DFT results

monoclinic WZn2O4 (C2/c, no. 15)
functional: DFT-r2SCAN
cohesive energy per atom with spin-orbit coupling (SOC): 4.88 eV atom⁻¹

triclinic ordered Hf0.25Ti0.75O2 (P-1, no. 2)
functional: DFT-r2SCAN
cohesive energy per atom with spin-orbit coupling (SOC): 6.95 eV atom⁻¹